{"compound": "SrZnGa2Sn(100) surface", "space_group": "Imm2, #44", "system": "8.9 Å thick", "method": "r²SCAN+SOC", "theoretical electronic band gap [eV]": 0.00}
{"compound": "Co3NiSiGe", "space_group": "Pmn2_1, #31", "system": "neutral missing Si atom (VSi), supercell of 24 atoms", "method": "DFT-LDA", "density of states N(E) averaged over approximately EF ± 0.4 eV [states/eV per atom]": 1.142, "near-EF spin polarization [%]": -28.63, "M_tot per cell [Bohr magnetons]": 8.168, "largest single-site spin moment (m_max) [Bohr magnetons]": 1.099}
{"compound": "LaScC", "space_group": "Pmmn", "method": "DFT (r2SCAN)", "density of states N(E) averaged over approximately EF ± 0.4 eV [states/eV per atom]": 0.816}
{"compound": "LuCuO3", "space_group": "R-3c", "method": "WC", "density of states N(E) averaged over approximately EF ± 0.4 eV [states/eV per atom]": 0.278}